Simulation summary

We ran HSE06-D3(BJ)//r²SCAN+rVV10 with a ωB97M-V cluster correction on the etch step (*Ge)2(*GeF)GeF + HF(g) → (*Ge)2GeF2 + *GeHF (HF breaking the Ge-Ge dimer bond) on Ge(100)-(2×1), with one F on each dimer atom (1.28 nm² cell) (remark: r2SCAN+rVV10 missed its lab check on barriers) and found that its activation barrier (from the adsorbed state) is 1.42 eV.

When the etch step (*O)3Si(OH) + HF(g) → (*O)2SiF(OH) + *OH (HF breaking the Si-O back bond) on a-SiO₂ slab carrying 1.4 free OH per nm² of surface (Si center with Si-O distances of 1.62, 1.63, 1.65 and 1.66 Å before reaction, 1.66 Å bond cleaved, 1.45 nm² simulation cell) is calculated with HSE06-D3(BJ)//r²SCAN+rVV10 (remark: r2SCAN+rVV10 missed its lab check on barriers; one patch of a glass that a learned potential made; one site of one small amorphous model; the surface is metastable, as it has a lower form), the activation barrier (from the adsorbed state) is 0.84 eV.

When the reaction Sb(CH3)3(g) → Sb(CH3)2* + CH3* (dissociative adsorption) at two atoms of one trimer (bare As and bare As) on clean GaAs(111)B-(2×2) surface (1.66 nm² supercell) is calculated with RPBE//r²SCAN+rVV10 (remark: r2SCAN+rVV10 missed its lab check on barriers; a lower path may exist), the activation barrier (from the adsorbed state) is 2.42 eV, the transition-state energy (relative to the separated reactants) is 2.69 eV and the overall barrier (largest rise from any state to a later one) is 2.69 eV.

When the reaction Ga(CH3)3(g) + H* → Ga(CH3)2* + CH4(g) (exchange with a surface group; the two bonds swap partners) at a surface Si atom on hydrogen-covered silicon (111) surface (1.15 nm² supercell) is calculated with rev-vdW-DF2//r²SCAN+rVV10 (remark: not checked against measurements), the activation barrier (from the adsorbed state) is 1.11 eV, the transition-state energy (relative to the separated reactants) is 0.74 eV, the reverse barrier (from the adsorbed products) is 1.77 eV and the overall barrier (largest rise from any state to a later one, desorption included) is 1.11 eV.

We ran HSE06-D3(BJ)//r²SCAN+rVV10 on the ligand transfer F* + HI → I* + HF, which hands I to the added Al atom (originally bonded to 5 F) on α-AlF₃(011̄2) with an added AlF₃ monomer (1.92 nm² supercell) (remark: r2SCAN+rVV10 missed its lab check on barriers; the barrier may be largely the molecule's release from another site) and found that its activation barrier (from the adsorbed state) is 1.53 eV, its transition-state energy (relative to the separated reactants) is 0.71 eV and its reverse barrier (from the adsorbed products) is 0.84 eV.

When the reaction Ga-N-H* + Ti(NMe2)4 → Ga-N-Ti(NMe2)3* + HNMe2 (next cycle's ligand exchange; following N-H* + GaMe3 → N-GaMe2* + CH4 and then N-GaMe2* + NH3 → N-GaMe(NH2)* + CH4 and then N-GaMe(NH2)* + NH3 → N-Ga(NH2)2* + CH4; the grafted Ga is bonded to one N and one NH2 of the surface) on β-Si₃N₄(0001) functionalized with 6.0 NH₂ and 6.0 NH per square nanometer (cell area 1.50 nm²) is calculated with r²SCAN+rVV10 (remark: this method missed its lab check on barriers), the activation barrier (from the adsorbed state) is 0.78 eV, the transition-state energy (relative to the separated reactants) is -0.16 eV, the reverse barrier (from the adsorbed products) is 0.51 eV and the overall barrier (largest rise from any state to a later one, desorption included) is 0.78 eV.

We ran RPBE//r²SCAN+rVV10 on the reaction BH3 → BH2* + H* (dissociative adsorption) on bare Rh(111) (0.99 nm² cell) (remark: r2SCAN+rVV10 missed its lab check on barriers; a higher saddle may lie on the way; a lower path may exist; its electronic state is in doubt; other bonds change too; r2SCAN+rVV10's magnetism here may be an artefact; the saddle covers only a later part of the step) and found that its activation barrier (from the adsorbed state) is 0.00 eV and its transition-state energy (relative to the separated reactants) is -1.97 eV.

We ran ωB97M-V//r²SCAN+rVV10 on the reaction NH3(g) + C2H5* → NH2* + C2H6(g) (exchange with a surface group; the molecule's H atom bonds to the surface group's C atom, and the rest of the molecule stays on the surface) at a surface Ga atom on otherwise H-covered GaN(0001) (H on three top atoms in four, a neighbouring Ga bears H, 1.05 nm² cell) (remark: not checked against measurements; the barrier may be largely the molecule's release from another site) and found that its activation barrier (from the adsorbed state) is 1.76 eV, its transition-state energy (relative to the separated reactants) is -0.19 eV and its reverse barrier (from the adsorbed products) is 0.49 eV.